HSE06 run on zincblende Si0.5Ge0.5, platinum dopant on a silicon site (Pt_Si), an ordered alloy, charge +1, spin 1/2, about C3v symmetry, nucleus: Si with 4 Ge at 2.40 Å, 7.92 Å from the atom with the most spin, mean of 3 alike (remark: sensitive to the k-mesh; rough, as it's sensitive to the k-mesh; the isotropic part lacks core polarization) finished: principal ²⁹Si hyperfine value (smallest in size) = -2.12 MHz, principal ²⁹Si hyperfine value (middle in size) = -2.24 MHz, principal ²⁹Si hyperfine value (largest in size) = -5.89 MHz
HSE06 run on diamond cubic silicon (No. 227), chlorine interstitial (Cl_i), charge 0, spin 1/2, about C2 symmetry, nucleus: Si with 4 Si at 2.35 to 2.36 Å, 3.25 Å from the atom with the most spin, mean of 2 alike (remark: the cell is far too small for this state; sensitive to the k-mesh; the isotropic part lacks core polarization) finished: principal ²⁹Si hyperfine value (smallest in size) = -16.5 MHz, principal ²⁹Si hyperfine value (middle in size) = -17.5 MHz, principal ²⁹Si hyperfine value (largest in size) = -18.0 MHz